DFT results

orthorhombic barium iron indium oxide (Ba4Fe2In2O9) (#69) by r²SCAN -> total magnetic moment per atom 0.0 μB/atom
NaLi2MnF6 (P21/c) by PBE+U -> atomic volume 12 Å^3/atom
tetragonal Ba2F2ClI (#99), +1% uniaxial strain along [110], other dimensions held by PBE -> computed lowest direct band-gap energy E_dir 4.513 eV
HfPtS4, sheet, +1% biaxial strain in its plane by HSE03 -> computed bandgap energy 1.5 eV